Computed values

r²SCAN run on rhombohedral Cs2MgU3O12 (R-3m) finished: density of states at the Fermi energy = 0.55 per eV per atom
r²SCAN run on C14 Laves phase ThMn2 finished: density of states at the Fermi energy = 0.90 per eV per atom
r2SCAN+rVV10 run on tetragonal La4SnP2 (I-42d) finished: density of states at the Fermi energy = 0.84 per eV per atom
r²SCAN run on Y6Mg5Bi (Immm) finished: density of states at the Fermi energy = 0.69 per eV per atom
r²SCAN run on monoclinic Mg4Ag5Ga2 (P2/m) finished: density of states at the Fermi energy = 0.26 per eV per atom
r²SCAN run on tetragonal Mg3Au4Al (P4/mmm) finished: density of states at the Fermi energy = 0.26 per eV per atom
r²SCAN run on Y2CoZn2 (C2/m) finished: density of states at the Fermi energy = 0.63 per eV per atom
r²SCAN run on hexagonal Pd2Ge finished: density of states at the Fermi energy = 0.21 per eV per atom
r²SCAN run on orthorhombic Nb5Pd (Cmmm) finished: density of states at the Fermi energy = 0.79 per eV per atom
r²SCAN run on hexagonal TmAgSn (P-62m) finished: density of states at the Fermi energy = 0.13 per eV per atom
r²SCAN run on Ti5Nb2 (C2/c) finished: density of states at the Fermi energy = 0.98 per eV per atom
r²SCAN run on trigonal GaIr2O6 (P321) finished: density of states at the Fermi energy = 0.47 per eV per atom